DFT-PBE run on Cd2SnSiN4 (Pc) finished: volume = 14.0 Å³ per atom